Calculated properties

crystal & space group & case & theory & remark & result \\
\hline
Cs$_{2}$Sr$_{2}$Cl$_{3}$I$_{3}$ & P-4m2 & - & DFT-PBE & - & formation energy per atom -2.01 eV/atom \\
Ba2ZrTiO6 & Pmm2 & +3% biaxial strain in the (001) plane & rigid-ion Morse (force field) & doubtful & average volume per atom 14.4 A^3/atom \\
ZrOS & F-43m & - & DFT (LDA) & - & directionally averaged hole effective mass (harmonic mean) 0.578 mₑ \\
Ti2N2O & Cmc21 & - & B3LYP & - & computed E$_{g}$ 3.47 eV \\